Q: What does r2SCAN give for Fe8Pt [No. 139]?
A: The bulk modulus B0 is 192 GPa.